First-principles data

r²SCAN gives interstitial Cl in Nb (Im-3m) (most stable site, Cl next to 6 Nb) a minimum Cl-Nb distance of 2.28 Å and a separation of the chlorine atom from the closest ideal Cl-neighboring niobium lattice site of 1.66 Å.